With rev-vdW-DF2//r2SCAN+rVV10, we obtain for the reaction Hf(NMe2)4 → C8H23HfN4* + H* (by C-H scission; Hf(NMe2)4 = tetrakis(dimethylamido)hafnium) at a full inhibitor layer of 1,3-diisopropylimidazol-2-ylidene (bound by IiPr → C9H15N2* + ½ H2; 1.3 per nm²) on bare W(110) (1.48 nm² cell) (remark: not checked against measurements) a transition-state energy (relative to the separated reactants) of -0.26 eV, an activation barrier (from the adsorbed state) of 0.67 eV, a shift of the transition-state energy by the inhibitor (inhibited less uninhibited surface, each at its best site) of 2.78 eV and a reaction energy (from the separated reactants to the adsorbed products) of -1.39 eV.
With transition-state theory on rev-vdW-DF2//r2SCAN+rVV10, we obtain for the reaction [C5H7O2]* + Hf(NMe2)4 → NMe2* + [C5H7O2]Hf(NMe2)3* (Hf(NMe2)4 = tetrakis(dimethylamido)hafnium) at a full inhibitor layer of acetylacetone (enol) (bound by Hacac + OH* → C5H7O2* + H2O; 2.0 per nm²), less one molecule per cell, on OH-terminated amorphous TiO2 (4.1 OH nm⁻²) (1.46 nm² supercell, gas pressure 10 Pa) (remark: not checked against measurements; from a constrained structure, not a true saddle; one patch of a glass that a learned potential made; the product can fall back, so it assumes a further step that takes 1 s; with estimated vibrations) a log10 of the net rate per site in s⁻¹, ignoring competing reactions (150 °C) of -9.2, a log10 of the net rate per site in s⁻¹, ignoring competing reactions (250 °C) of -11.2 and a log10 of the net rate per site in s⁻¹, ignoring competing reactions (350 °C) of -12.7.
With PBEsol, we obtain for the band of the C-C stretch of CH bonded to two C and Hf (the higher in wavenumber of 2 such; 2 modes per cell) at the reacting site after the step N-H* + HfCp(NMe2)3 → N-Hf(C5H5)(NMe2)2* + HNMe2 on β-Si3N4(0001) with 6.0 NH2 and 6.0 NH per nm² (1.5 nm² cell) (remark: not checked against measurements; the product may have lower forms) an infrared intensity (per cell, field normal to the surface) of 0.2 km/mol.
With r2SCAN, we obtain for the N_O defect in a-In-Ga-Zn-O with a cation ratio of In:Ga:Zn = 1:4:1 (oxygen site, original nearest neighbors: Ga 1.91 Å, Zn 1.92 Å, In 2.44 Å) (remark: a learned potential made the glass; not checked against measurements, and a related check on crystals missed; one site in one model) a transition level above valence band (+1/-1) of 1.12 eV.
Calculations on a stack of α-In2Se3 (fourfold side up), α-In2Se3 (fourfold side down) and α-In2Se3 (fourfold side down) (bottom to top) in AcBbA CbBaC AbBcA stacking (site order: bottom to top, uppercase = anion) with rev-vdW-DF2 with spin-orbit coupling (remark: not checked against measurements; rough, as the gap is nearly or fully closed) yield a share of the conduction band minimum on layer 2 from the bottom of 2 % and a share of the conduction band minimum on layer 3 from the bottom of 97 %.
With CCSD(T)//ωB97X-D3(BJ), we obtain for the gas-phase DEA reaction RuOCl3 + e⁻ → RuCl3⁻ + O (remark: not checked against measurements; a large triples correction) a thermochemical threshold energy at 0 K of 0.43 eV.
Calculations on an O atom (bonded to 3 In and 1 Ga; 3.43 Å from the defect) at interstitial H (charge +1; as a hydroxyl; nearest metals Ga at 2.5 Å, Ga at 2.6 Å, Ga at 2.6 Å, In at 2.8 Å and In at 2.9 Å) in amorphous In-Ga oxide (In:Ga = 2:1) with HSE06 on r2SCAN geometries (remark: such values missed their lab check; a learned potential made the glass) yield a quadrupole coupling C_Q of ¹⁷O of 1.26 MHz.
With PBE0-D3(BJ), we obtain for gaseous S(OH)2 a dipole moment of 0.67 D, a HOMO energy of -6.61 eV, a calculated HOMO-LUMO gap of 6.09 eV, a zero-point energy of 78.0 kJ/mol, a standard entropy at 298 K of 269 J/(mol K) and a harmonic wavenumber of the strongest infrared band of 813 cm-1.
Calculations on a free-standing Hf0.5Zr0.5O2 slab (parent phase: tetragonal P42/nmc, orientation: (001), cation layers: 5) (hkl relative to a 3.6 Å × 3.6 Å × 5.2 Å cell, alternating Hf and Zr cation planes, unpassivated) with r2SCAN+rVV10 (remark: not checked against measurements) yield a spacing between cation layers 1 and 2 (counted from the surface, mean of both faces) of 2.638 Å and a spacing between cation layers 2 and 3 (counted from the surface, mean of both faces) of 2.619 Å.
With r2SCAN+rVV10, we obtain for the reaction Ru(EtCp)2 → C14H17Ru* + H* (by C-H scission; Ru(EtCp)2 = bis(ethylcyclopentadienyl)ruthenium) at a full inhibitor layer of hexafluoroacetylacetone (enol) (bound by Hhfac → C5HO2F6* + ½ H2; 2.5 per nm²), less one molecule per cell, on clean (0001) facet of Ru (A = 1.57 nm² per cell) (remark: not checked against measurements) a transition-state energy (relative to the separated reactants) of -1.36 eV, an activation barrier (from the adsorbed state) of 0.01 eV, a shift of the transition-state energy by the inhibitor (inhibited less uninhibited surface, each at its best site) of 0.93 eV and a reaction energy (from the separated reactants to the adsorbed products) of -1.81 eV.
Calculations on interstitial H near the interface of HfO2/SiO2 on Si(110) (2.7 Å into the amorphous SiO2 from interface 4, the lower (110) face of Si against SiO2, bonded to 1 O at charge +1, bonded to 1 H at charge -1, Fermi level at the VBM of Si, against H2 molecules) with HSE06 (remark: one site in one model; its depth differs with its charge; not checked against measurements) yield a formation energy (charge +1) of 0.29 eV.
Calculations on As substituting for O in monoclinic gallia (O site in a shell of 3 Ga, mean radius 1.91 Å, charge states +1 and 0 with net moments of 0 μB and 1 μB respectively, the +1 state being metastable) with HSE06 (remark: a lower electronic state was found; one charge is never the lowest (negative U); one vibration describes it poorly; the host also self-traps holes; such values missed their lab check) yield an emission width at 0 K (hole capture at charge 0) of 0.40 eV.
With ωB97M-V/SMD//B3LYP-D4, we obtain for the third transition state in the aqueous cleavage of the Si-O bond of SiF3-OSi(OH)3 (a cluster model of SiO2) by water (3 further explicit waters, in pure water, associative path; at this point: H transfer) a Si-O Wiberg bond order (bond to the leaving group) of 0.43, an intrinsic atomic orbital charge on the central Si of 2.02 e and an intrinsic atomic orbital charge on the leaving O of -0.93 e.
Calculations on the reaction Si-O + H2O → Si-OH + H-O of one molecule with one Si-O bond in organosilicate glass (SiCOH) with one methyl group to each Si (modelled as Si22C22O33H66) (at one 1.62 Å bond picked as typical, with the attacked Si bonded to 3 O and 1 C, and the leaving O to 2 Si at an angle of 168° to the bond) with rev-vdW-DF2 on r2SCAN+rVV10 geometries (remark: not checked against measurements; the glass is a bond-switching model) yield an energy of the molecule beside the bond before it reacts (relative to the free gas and the empty glass) of -0.11 eV.
With RPBE + Boltzmann transport, we obtain for ε1-tricopper germanide (a < b setting) (remark: the same calculation in r2SCAN missed its lab check) a phonon-limited resistivity at 295 K (along a) of 7.70 μΩ cm, a phonon-limited resistivity at 295 K (along b) of 9.37 μΩ cm, a phonon-limited resistivity at 295 K (along c) of 11.8 μΩ cm and a phonon-limited resistivity at 295 K (averaged over directions) of 9.33 μΩ cm.
With HSE06, we obtain for As on Cu's site in Cu2O (Pn-3m) a zero phonon line (hole capture at charge -1) of 1.53 eV, a relaxation energy (hole capture at charge -1) of 0.90 eV, an emission peak if radiative (hole capture at charge -1) of 0.63 eV and an emission width at 300 K (hole capture at charge -1) of 0.51 eV.
With PBEsol, we obtain for the band of the Si-Si stretch of SiH2 bonded to two Si (mixed with the motion of the slab's own bonds; the higher in wavenumber of 2 such; one mode per cell) at the reacting site before the step SiH2* → Si* + H2(g) (bridging the two atoms of one dimer (Si and Si)) on otherwise unpassivated Si(001)-2×1 surface (in-plane cell area of 2.4 nm²) a harmonic wavenumber of 502 cm-1.
With HSE06+rVV10 on r2SCAN+rVV10 geometries, we obtain for single Na atom on unsupported graphene with a six-carbon pore, one hexagon in size, whose 6 pore-edge atoms are substituted by N (remark: the same calculation in r2SCAN+rVV10 missed its lab check) a binding energy (at its deepest site, against the free atom, positive if bound) of 4.37 eV and an energy relative to an adatom on the pristine sheet (at its deepest site) of -3.57 eV.
Calculations on Al substituting for Ti in rock salt titanium(III) nitride with RPBE (remark: not checked against measurements) yield an isotropic principal value of the elastic dipole (positive if it expands the crystal) of -2.9 eV.
Calculations on the Co_Al + O_i defect complex in aluminium (Al) (Fm-3m, #225) (supercell of 108 sites, pair distance 4.41 Å, 1 shared host neighbour, O with 4 neighbouring Al) with r2SCAN yield a magnetic moment of Co of 0.10 μB and a magnetic moment of O of 0.00 μB.
Calculations on zb-AlN:Mg,Sn with Mg on 4.17% and Sn on 4.17% of cation sites (fully relaxed Al44Mg2Sn2N48 supercell, one special quasi-random structure) with r2SCAN+rVV10 (remark: the same calculation in HSE06 missed its lab check) yield a calculated band gap (counting any defect levels) of 2.86 eV.
Calculations on Si_2O≡Si dangling bond near the interface in Si(001)/SiO2/ZrO2 (0.5 Å from the bottom SiO2/Si(001) interface (interface 4), on the Si side) with TASK (remark: one site in one model; shallow levels aren't counted) yield a stable charge with the Fermi level at the VBM of Si of 0.00 e and a stable charge with the Fermi level at the CBM of Si of -1 e.
Calculations on CO adsorbed on α-cristobalite SiO2(101) with 4.9 Si-CH3 per nm² (intact molecule, surface coverage 0.61 nm^-2) with RPBE-D3//r2SCAN+rVV10 (remark: not checked against measurements; at best metastable, as a reacted form is lower in r2SCAN+rVV10) yield an adsorption energy (negative if bound) of -0.15 eV.
With ωB97X-D3(BJ), we obtain for gaseous ZnMe2 (name: dimethylzinc) a zero-point energy of 1.925 eV.